Computed values

When Na_{i} in CN4Si2 (No. 41) is calculated with DD-RSH-CAM (remark: a lower state may be missing; the carriers may be the host's own; a further charge may be stable; this method missed its lab check), the max. stable charge state q is 1 e and the lower end of the stable charge-state range is 0.00 e.
When Cu on Ge's site in α-GeTe (R3m) is calculated with r2SCAN+rVV10 with HSE06 band edges (remark: this method missed its lab check), the max. stable charge state q is 0.00 e and the lower end of the stable charge-state range is -1 e.
When Se on N's site in β-Si3N4 (P63/m) (on the 2c site with 3 Si neighbours at a mean 1.73 Å) is calculated with HSE06 (remark: this method missed its lab check), the max. stable charge state q is 2 e and the lower end of the stable charge-state range is -1 e.
When Co on Si's site in 4H-SiC (P63mc) (on the 2b site with 4 C neighbours at a mean 1.89 Å) is calculated with r2SCAN with HSE06 band edges (remark: this method missed its lab check), the max. stable charge state q is 1 e and the lower end of the stable charge-state range is -2 e.
We ran r2SCAN with HSE06 band edges on Cu_{i} in zirconium oxide (ZrO2) (No. 29) (remark: a lower state may be missing; the carriers may be the host's own; a further charge may be stable) and found that its max. stable charge state q is 3 e and its lower end of the stable charge-state range is -1 e.
We ran HSE06 on Ir_{B} in hexagonal BN (remark: a charge may not be stable) and found that its max. stable charge state q is 2 e.
When Sn on Cu's site in Cu2O (Pn-3m) is calculated with r2SCAN with HSE06 band edges, the max. stable charge state q is 1 e.
When Ru_{i} in zinc-blende AlP is calculated with DD-RSH-CAM (remark: a lower state may be missing; this method missed its lab check), the max. stable charge state q is 2 e and the lower end of the stable charge-state range is 0.00 e.
When interstitial Au in HfO2 (Pca21) is calculated with DD-RSH-CAM (remark: a lower state may be missing; the carriers may be the host's own; a charge may not be stable; a further charge may be stable; this method missed its lab check), the max. stable charge state q is 4 e.
When interstitial Mo in B4C (Cm) is calculated with DD-RSH-CAM (remark: a lower state may be missing; this method missed its lab check), the max. stable charge state q is 2 e.
We ran DD-RSH-CAM on O_{As} in zinc-blende AsIn (remark: this method missed its lab check) and found that its max. stable charge state q is 1 e and its lower end of the stable charge-state range is 0.00 e.
We ran HSE06 on Rh on Mg's site in MgO (Fm-3m) and found that its max. stable charge state q is 2 e and its lower end of the stable charge-state range is -1 e.
When Cl_{Si} in Si-I is calculated with DD-RSH-CAM (remark: a charge may not be stable), the max. stable charge state q is 2 e.
We ran HSE06 on Pt_{Ge} in diamond-cubic Ge (remark: a further charge may be stable; this method missed its lab check) and found that its max. stable charge state q is 0.00 e.
We ran HSE06 on interstitial F in 2H-MoTe2 (P63/mmc) (remark: a lower state may be missing; this method missed its lab check) and found that its max. stable charge state q is 1 e and its lower end of the stable charge-state range is -1 e.
We ran r2SCAN with HSE06 band edges on C_{i} in ordered Sc0.125Al0.875N (No. 8) (ordered phase of the alloy) (remark: a lower state may be missing) and found that its max. stable charge state q is 4 e and its lower end of the stable charge-state range is -2 e.
We ran DD-RSH-CAM on Ga_{Mg} in Al2MgO4 spinel (remark: a lower state may be missing; a further charge may be stable; this method missed its lab check) and found that its max. stable charge state q is 1 e and its lower end of the stable charge-state range is -1 e.
When Co_{i} in rhombohedral MoS2 is calculated with DD-RSH-CAM (remark: a lower state may be missing; a further charge may be stable; this method missed its lab check), the max. stable charge state q is 2 e and the lower end of the stable charge-state range is 0.00 e.
When Bi_{W} in 2H-Se2W is calculated with DD-RSH-CAM (remark: a charge may not be stable; this method missed its lab check), the max. stable charge state q is 1 e and the lower end of the stable charge-state range is -2 e.
We ran r2SCAN+rVV10 with HSE06 band edges on interstitial Ti in rhombohedral Sb2Te3 (R-3m) (remark: a lower state may be missing; a charge may not be stable; a further charge may be stable; this method missed its lab check) and found that its max. stable charge state q is 3 e.
We ran r2SCAN with HSE06 band edges on H_{i} in B-Nb2O5 (No. 15) (remark: a lower state may be missing; a further charge may be stable; not checked against measurements) and found that its max. stable charge state q is 1 e and its lower end of the stable charge-state range is 0.00 e.
When C_{Hf} in ordered Hf0.5Zr0.5O2 (No. 65) is calculated with DD-RSH-CAM (remark: a further charge may be stable; the carriers may be the host's own; a charge may not be stable), the max. stable charge state q is 4 e.
When Ti_{i} in alpha-Ga2O3 (No. 167) is calculated with HSE06 (remark: a lower state may be missing; the guest may have taken a host atom's site; a further charge may be stable; this method missed its lab check), the max. stable charge state q is 4 e.
We ran DD-RSH-CAM on interstitial H in GeSi3 (P-4m2) (an ordered alloy) (remark: a lower state may be missing; this method missed its lab check) and found that its max. stable charge state q is 1 e and its lower end of the stable charge-state range is -1 e.